Compound; System; Method; Remark; Result
an adlayer of NH3 on Rh(211); 1.07 nm² cell; r2SCAN+rVV10//rev-vdW-DF2; the slab's lower magnetic state isn't used; "mean adsorption energy per adsorbate (negative if bound) (0.9 per nm²) -1.32 eV; mean adsorption energy per adsorbate (negative if bound) (3.7 per nm²) -1.14 eV; mean adsorption energy per adsorbate (negative if bound) (5.6 per nm²) -0.97 eV; mean adsorption energy per adsorbate (negative if bound) (7.5 per nm²) -0.81 eV"
CO adlayer on the Mo/Si-terminated (110) surface of tetragonal MoSi₂; surface cell area 1.25 nm²; r2SCAN+rVV10//rev-vdW-DF2; not checked against measurements; "mean adsorption energy per adsorbate (negative if bound) (0.8 per nm²) -2.08 eV; mean adsorption energy per adsorbate (negative if bound) (2.4 per nm²) -2.11 eV; mean adsorption energy per adsorbate (negative if bound) (5.6 per nm²) -2.14 eV; mean adsorption energy per adsorbate (negative if bound) (6.4 per nm²) -1.95 eV; mean adsorption energy per adsorbate (negative if bound) (8.0 per nm²) -1.64 eV; mean adsorption energy per adsorbate (negative if bound) (11.2 per nm²) -1.25 eV"
CO adlayer on the Mo(321) surface; surface cell area 1.11 nm²; rev-vdW-DF2; -; "mean adsorption energy per adsorbate (negative if bound) (0.9 per nm²) -2.23 eV; mean adsorption energy per adsorbate (negative if bound) (5.4 per nm²) -2.19 eV; mean adsorption energy per adsorbate (negative if bound) (7.2 per nm²) -2.05 eV; mean adsorption energy per adsorbate (negative if bound) (9.0 per nm²) -1.96 eV; mean adsorption energy per adsorbate (negative if bound) (10.8 per nm²) -1.86 eV; mean adsorption energy per adsorbate (negative if bound) (14.4 per nm²) -1.66 eV"
adsorption layer of C₆H₆ on the (210) facet of TiSi (silicon termination, cell edges b < c < a); surface cell area 0.97 nm²; optB88-vdW//rev-vdW-DF2; not checked against measurements; "mean adsorption energy per adsorbate (negative if bound) (1.0 per nm²) -0.73 eV; mean adsorption energy per adsorbate (negative if bound) (2.1 per nm²) -0.75 eV; mean adsorption energy per adsorbate (negative if bound) (3.1 per nm²) -0.74 eV; mean adsorption energy per adsorbate (negative if bound) (4.1 per nm²) -0.76 eV"
an adlayer of NH3 on Ir(111); 1.03 nm² cell; optB88-vdW//rev-vdW-DF2; at best metastable in rev-vdW-DF2; mean adsorption energy per adsorbate (negative if bound) (6.8 per nm²) -0.65 eV
PF₃ adlayer on the Co(0001) surface; surface cell area 0.85 nm²; r2SCAN+rVV10//rev-vdW-DF2; "not checked against measurements; at best metastable in rev-vdW-DF2; a forced packing, past saturation; its magnetic state may differ from rev-vdW-DF2's"; mean adsorption energy per adsorbate (negative if bound) (7.1 per nm²) -0.85 eV
adlayer of dmbd on Ru(10-11); 0.93 nm² cell, dmbd: 2,3-dimethylbutadiene; RPBE//rev-vdW-DF2; "not checked against measurements; a forced packing, past saturation"; mean adsorption energy per adsorbate (negative if bound) (4.3 per nm²) 1.22 eV
adsorbed PF₃ on the Co/Si-terminated (110) surface of CoSi₂; surface cell area 1.21 nm²; RPBE//rev-vdW-DF2; not checked against measurements; mean adsorption energy per adsorbate (negative if bound) (5.8 per nm²) -0.20 eV
AlCl adlayer on the Ni(111) surface; surface cell area 0.85 nm²; rev-vdW-DF2; "not checked against measurements; a forced packing, past saturation"; mean adsorption energy per adsorbate (negative if bound) (11.8 per nm²) -2.32 eV
AlCl/RuAl(100) adlayer system with Al termination; surface cell area 1.07 nm²; r2SCAN+rVV10//rev-vdW-DF2; not checked against measurements; mean adsorption energy per adsorbate (negative if bound) (9.3 per nm²) -2.21 eV
CH₃/NbSi₂(101̄2) adlayer system with Si termination; surface cell area 1.53 nm²; rev-vdW-DF2; "not checked against measurements; the surface itself rearranges"; "mean adsorption energy per adsorbate (negative if bound) (6.5 per nm²) -2.39 eV; mean adsorption energy per adsorbate (negative if bound) (7.8 per nm²) -2.25 eV; mean adsorption energy per adsorbate (negative if bound) (9.1 per nm²) -2.11 eV"
an adlayer of NH3 on Al-terminated γ-TiAl(110); 1.37 nm² cell; RPBE//rev-vdW-DF2; not checked against measurements; "mean adsorption energy per adsorbate (negative if bound) (0.7 per nm²) -0.58 eV; mean adsorption energy per adsorbate (negative if bound) (2.9 per nm²) -0.41 eV; mean adsorption energy per adsorbate (negative if bound) (4.4 per nm²) -0.27 eV; mean adsorption energy per adsorbate (negative if bound) (5.8 per nm²) -0.15 eV"